First-principles data

diamond cubic Si (space group Fd-3m), Au on Si's site next to Sn on Si's site, charge 0, spin 1/2, about Cs symmetry, nucleus: Si with 4 Si at 2.36 Å, 3.82 Å from the atom with the most spin, mean of 2 alike; HSE (remark: the isotropic part lacks core polarization); eigenvalue of A(²⁹Si) closest to zero -16.8 MHz; ²⁹Si A-tensor principal component of second-largest magnitude -17.4 MHz; ²⁹Si HF tensor principal value A_ii (largest in magnitude) -29.9 MHz
4H-SiC, chlorine at the carbon position complexed with nitrogen at the carbon position, 4H polytype, charge -1, spin 1/2, on the hexagonal site of C and the hexagonal site of C, about C1 symmetry, nucleus: Si with 4 C at 1.88 to 1.90 Å, 2.68 Å from the atom with the most spin; HSE (remark: the isotropic part lacks core polarization); eigenvalue of A(²⁹Si) closest to zero -16.7 MHz; ²⁹Si A-tensor principal component of second-largest magnitude -16.9 MHz; ²⁹Si HF tensor principal value A_ii (largest in magnitude) -21.4 MHz